{"formula": "reaction Cu(hfac)(cod)* → Cu(cod)* + hfac* on Al-terminated θ-CuAl2(001) precovered with 1.6 CH3CH(CH2)CH3 per nm²", "case": "1.83 nm² cell, cod: 1,5-cyclooctadiene, hfac: hexafluoroacetylacetonate", "xc": "optB88-vdW//rev-vdW-DF2", "remark": "the same calculation in rev-vdW-DF2 missed its lab check on clean surfaces' barriers; the layer has a lower arrangement that the search missed; the layer rearranges into a lower form than its reference; no saddle was found on the path", "top of the proposed energy profile, with the gas-phase reactant as the zero of energy [eV]": -3.89}